Computed values

Calculations on the etch step (*Ge)(*GeH)2GeF + HF(g) + NH3(g) → (*GeH)2GeF2 + *GeH + NH3(g) (HF breaking the Ge-Ge back bond, with NH3 as the proton's relay) on Ge(110) with a monolayer of H (one on each outermost Ge atom) (A_cell = 1.36 nm²) with r2SCAN+rVV10 yield a ZPVE correction to ΔE_coads of the two molecules in the pre-reaction state of 0.16 eV and a zero-point contribution to ΔE_rxn from separated reactants to separated products of 0.00 eV.
With r2SCAN+rVV10, we obtain for the etch step (*O)SiF3 + HF(g) + NH3(g) → *OH + NH3(g) + SiF4(g) (HF breaking the last Si-O back bond, with NH3 as the proton's relay; once the site has reacted with 2 HF) on amorphous SiO2 with 4.1 × 10¹⁴ F atoms/cm² (initial d(Si-F) = 1.56, 1.57, 1.57 Å and d(Si-O) = 1.60 Å at the reacting Si, 1.60 Å bond broken, cell area 1.45 nm²) (remark: a proton is already shared or passed in the adsorbed state; one patch of a glass that a learned potential made; one site of one small amorphous model; the surface is metastable, as it has a lower form) a ZPVE correction to ΔE_coads of the two molecules in the pre-reaction state of 0.22 eV.